[r2SCAN+SOC] W2Re3Ta2 in Cm (remark: doubtful: it includes the strain energy of another functional's geometry): formation energy referenced to the C2/m phases of Ta2W5 and Ta2Re5 = -59.36 meV per atom